Simulation summary

Crystal	Space group	Case	experimental value	Functional	Remark	Result
B20 MnSi	P213	-1.5% biaxial strain in the (001) plane, other dimensions held	unstrained MnSi (B20, P213): saturation moment per atom = 0.2 μB (spontaneous moment per Mn; helimagnetic in zero field)	vdW-DF-cx	-	total magnetic moment per atom 0.5 μB per atom
willemite-II silicon nitride	-	-4.5% biaxial strain in the (110) plane, other dimensions held	Si3N4 (amorphous): electron mass = 0.5 m_e (film, approximate value)	GLLB-SC	-	m_e* 0.62 m_0
orthorhombic BiSeI (bismuth selenoiodide)	Pnma	-0.8% uniaxial strain along [010]	-	PBE+D3(BJ)	-	total energy per atom referenced to zero strain 0.279 meV/atom; uniaxial stress (+ tensile, − compressive) -0.341 GPa
orthorhombic Ta2NbSi6	C222	+3% biaxial strain in the (001) plane, other dimensions held	-	DFT-r2SCAN	-	nearest-neighbor distance averaged over all atoms 2.588 Å; shortest Ta–neighbor distance in the first coordination shell 2.629 Å; longest Ta bond length in the first coordination shell 2.924 Å
monoclinic ordered Ga2.5Al0.5N2P	Cm	+2% biaxial strain in the (001) plane	-	PBEsol+D3(BJ)	-	computed band gap 0.0 eV
MgZn3Se2Te2	P3m1	+1.6% biaxial strain in the (0001) plane	-	DFT-PBEsol	-	strain component in the direction normal to (0001) -1.014 %
monoclinic Fe2CoCu	P2/m	-	-	PET-OMat-S (machine-learned potential)	-	bulk elastic modulus 153 GPa
paraelectric LiNbO3	R-3c	-	LiNbO3 (trigonal, R3c): band gap = 4.2 eV (single crystal)	HSE06@PBE	-	computed band gap 4.5 eV
cubic MoAl2	Fm-3m	-	-	PET-OMat-S (machine-learned potential)	without LO-TO splitting	maximum zone-center phonon frequency (no LO-TO splitting) 264 1/cm
rock salt hafnium monocarbide	Fm-3m	+2% uniaxial strain along [001]	-	DFT-PBE	without LO-TO splitting	maximum zone-center phonon frequency (no LO-TO splitting) 436 1/cm
rock salt titanium mononitride	Fm-3m	+1.5% uniaxial strain along [001]	-	DFT (LDA)	-	density of states within about 0.2 eV of the Fermi energy 0.397 states/eV per atom; Fermi velocity averaged over the Fermi surface 7.391 10⁵ m/s; total energy per atom referenced to zero strain 4.123 meV/atom; uniaxial stress (+ tensile, − compressive) 9.361 GPa
hexagonal Ga3V3N8	P-6	-	-	PET-OMAD-S (machine-learned potential)	-	C44 34.64 GPa